Formula, Symmetry, Case, Functional, Remark, Result
orthorhombic Hf0.5Zr0.5O2 between W(001) electrodes with 6.0 more O per nm², -, O atom (bonded to 2 W at 2.10 to 2.23 Å and 2 Hf at 2.19 to 2.40 Å; 1.6 Å into the orthorhombic Hf0.5Zr0.5O2 from the electrode's outer plane that the polarization points away from) in a stack, r²SCAN ΔSCF, "atoms' shifts narrowly missed their lab check; one small model of the interface; the stack has a lower, rebuilt form; the shift's zero is unsure by a few tenths of an eV", core-level O 1s binding-energy shift (relative to the mean line 3 to 5.5 Å from the metal in the orthorhombic Hf0.5Zr0.5O2) -0.54 eV
the gas-phase dissociative ionization e⁻ + AlMe2Br → AlMeBr + CH3⁺ + 2 e⁻, -, -, B2GP-PLYP-D3(BJ)//ωB97X-D3(BJ), not checked against measurements, thermochemical threshold energy at 0 K 13.21 eV
wurtzite AlN, "P63mc, No. 186", "complex formed by substitutional hafnium on the aluminum site and the aluminum vacancy, in its lowest form at each charge", DD-r²SCAN, not checked against measurements, lowest principal value of the elastic dipole (positive if it expands the crystal) (charge 0) 2.7 eV; middle principal value of the elastic dipole (positive if it expands the crystal) (charge 0) 19.6 eV; highest principal value of the elastic dipole (positive if it expands the crystal) (charge 0) 19.7 eV
the aqueous cleavage of the Si-O bond of Si(OH)F2-OSiH3 (a cluster model of SiO2) by HF2⁻ with NH4⁺, -, "3 further explicit waters, etchant at 1 mol/L, its parts already together, associative path", ωB97M-V/SMD//B3LYP-D4, this method missed its lab check, "Gibbs energy barrier at 25 °C (largest rise from the reactants or any minimum reached first) 38.2 kJ/mol; log10 of the Eyring rate per bond in s⁻¹ (25 °C, 1 mol/L of preassociated etchant) 6.1"
polar Pca2₁ phase of HfO2 with 6.25 cat.% Al and F on 3.12% of anion sites, -, "stress-free, one quasi-random Hf30Al2O62F2 cell, uniform polarization reversal with the polar and spacer layers swapping roles", DFT-LDA, not checked against measurements, "switching barrier 107.1 meV per formula unit; energy of the reversed state relative to the start, with the dopants left in place 34.5 meV per formula unit; spontaneous polarization (half the charge switched along c) 50.4 μC/cm²"
amorphous HfO2 with 6.7 OH per nm², -, "etch step HBr(g) → Br (held as an anion, near the surface but with no covalent bond to it) + H (on 1 O) (HBr splitting its H-Br bond, starting over Hf and O), 1.19 nm² cell", ωB97M-V//r²SCAN+rVV10, not checked against measurements; one patch of a glass that a learned potential made, adsorption energy before reaction (negative if bound) -0.33 eV; reaction energy (from the separated reactants to the product) -1.20 eV
"(Y, F) co-doped anatase TiO2 (2 Y_Ti + 2 F_O in 8 f.u.)", -, "lowest arrangement found, stress-free, space group P-1", DD-PBE0 on r²SCAN+rVV10 geometries, not checked against measurements; the anatase cell is partly reconstructed, theoretical band gap 4.22 eV
perovskite (CaTiO3)_8 containing 1 Ti-site Ga and 1 O-site F, -, "lowest arrangement found, stress-free, space group P1, pseudocubic axes a ≤ b ≤ c", PBEsol on r²SCAN+rVV10 geometries, not checked against measurements, mean Born effective charge of Ga along a 4.26 e; mean Born effective charge of Ga along b 4.29 e; mean Born effective charge of Ga along c 3.42 e; mean Born effective charge of O along a -3.00 e; mean Born effective charge of O along b -3.00 e; mean Born effective charge of O along c -2.87 e
Si(100)-(2×1):H (one H on each dimer atom) with 5.1 H per nm² replaced by Cl, -, "reaction H(surface) + HCl(g) → Cl(surface) + H2(g), 1.18 nm² cell", RPBE//r²SCAN+rVV10, r2SCAN+rVV10 missed its lab check on metals, mean reaction energy (from zero up to this coverage) -0.60 eV; mean reaction energy (from 3.4 per nm² up to this coverage) -0.55 eV
H⁺ dissociation from aqueous [SiO(OH)3]⁻ to form [SiO2(OH)2]²⁻, -, -, ωB97M-V/SMD//B3LYP-D4 with 12 explicit outer waters, this method missed its lab check; the method's mean absolute error on like measurements is 1.6 log units, pKa at 25 °C 12.5; standard Gibbs energy of reaction at 25 °C 71.4 kJ/mol
cleavage of the InH2–NH3 bond in gas-phase InH2(NH3), -, -, B2GP-PLYP-D3(BJ)//ωB97X-D3(BJ), not checked against measurements, bond dissociation energy at 0 K 0.58 eV
"erbium-doped ZrO2 in the polar Pca2_1 phase, Er on 6.25% of cation sites with compensating V_O on 1.56% of O sites", -, "(111) film at 0% biaxial strain, one quasi-random Zr30Er2O63 cell", DFT (PBEsol), not checked against measurements, lattice constant a 5.260 Å; lattice constant b 5.065 Å; lattice constant c 5.104 Å
"barium-doped ZrO2 in the polar Pca2_1 phase, Ba on 3.12% of cation sites with compensating V_O on 1.56% of O sites", -, "(001) film at -1% biaxial strain, one quasi-random Zr31BaO63 cell", r²SCAN+rVV10, -, volume per cation site 33.75 Å³; mean polar displacement of the anions from their fluorite sites 0.302 Å; mean in-plane stress (positive if tensile) -4.3 GPa
organosilicate glass (SiCOH) with 25% of the bridging O atoms replaced by CH2 (Si32C16O48H32 supercell), -, "one N2 molecule, at one cell's bottleneck, in a ring of 12 Si, 3 C and 9 O atoms, centred 1.72 Å from the nearest atom of the undisturbed glass, closest contact N to H 2.23 Å", r²SCAN+rVV10, the glass is a bond-switching model, length of the hop over the barrier 7.7 Å; largest net move of an atom of the glass in the hop over the barrier 0.7 Å; barrier of that single hop from its shallower side (at coarser settings) 0.36 eV; barrier of that single hop from its deeper side (at coarser settings) 0.47 eV
Ta2N, P-31m, -, rev-vdW-DF2, -, shortest N-N distance 3.056 Å; shortest N-Ta distance 2.144 Å; shortest Ta-Ta distance 3.010 Å
monoclinic ZrO2, P21/c, "Te on O's site, on the O site with 4 Zr neighbours at a mean 2.21 Å, net spin 0 μB at charge +4 and 1 μB at charge +3", r2SCAN meta-GGA, it has rearranged away from the named sites; one charge is never the lowest (negative U); the host also self-traps holes; such energies were too low in their lab check, vertical emission energy if radiative (hole capture at charge +3) 0.81 eV; vertical photoionization energy (hole release from charge +4) 3.46 eV